At the DFT-PBE level, cubic Mn3Ga in Fm-3m (remark: not the ground state) shows an a of 5.752 Å, a crystallographic density D_x of 8.187 g/cm³, a mean nearest-neighbour (NN) spacing of 2.491 Å, a shortest Mn nearest-neighbour distance of 2.491 Å and a largest Mn–ligand distance in the first coordination shell of 2.491 Å. Experiment gives Mn3Ga (D0_3, Fm-3m) a = 5.91 Å (cubic, out-of-plane parameter, film on V (001)). Experiment gives Mn3Ga (tetragonal, I4/mmm) a density of 7184 kg/m³ (300 K, from X-ray cell).
According to rev-vdW-DF2, Fe₂SSe in P4/nmm, no. 129 ((001) plane strained biaxially by -1.5%) (remark: doubtful) has an a of 3.546 Å, a unit-cell edge length c of 10.63 Å, a crystallographic density D_x of 5.532 g/cm³, a mean nearest-neighbour (NN) spacing of 2.230 Å, a shortest S nearest-neighbour distance of 2.163 Å and a largest S–ligand distance in the first coordination shell of 2.163 Å.
At the r²SCAN+D3(BJ) level, Ga4TeSe3 in P2/m shows an a of 6.624 Å, a cell length b of 3.844 Å, a unit-cell edge length c of 16.35 Å, a crystallographic density D_x of 5.133 g/cm³, a mean nearest-neighbour (NN) spacing of 2.466 Å and a lattice parameter β (conventional cell) of 90.91 degrees.
According to DFT-PBEsol, BiRuFe2O6 in R3 (at 2.5 GPa) (remark: not the ground state) has an a of 5.219 Å, a unit-cell edge length c of 13.66 Å, a crystallographic density D_x of 8.001 g/cm³, a mean nearest-neighbour (NN) spacing of 1.976 Å, a shortest O nearest-neighbour distance of 1.904 Å and a largest O–ligand distance in the first coordination shell of 2.269 Å.